Computed values

| Compound | Space group | Functional | Result |
|---|---|---|---|
| LaY$_5$Mo$_2$O$_{12}$ | P1 | r²SCAN | average distance from La to its 6 nearest neighbors 2.407 Å |
| La$_2$YCu$_3$O$_6$ | C2/m | r²SCAN | average distance from La to its 6 nearest neighbors 2.442 Å; average distance from Y to its 6 nearest neighbors 2.296 Å |